Calculated properties

1. Ta₃GaC₂ (P6₃/mmc): PET-OMAD-S (machine-learned potential) GH 111.9 GPa, isotropic Young's modulus in the Voigt–Reuss–Hill (VRH) scheme 285.6 GPa, second-order elastic constant C11 335.7 GPa, second-order elastic constant C12 120.7 GPa, second-order elastic constant C13 171.1 GPa, second-order elastic constant C33 319.1 GPa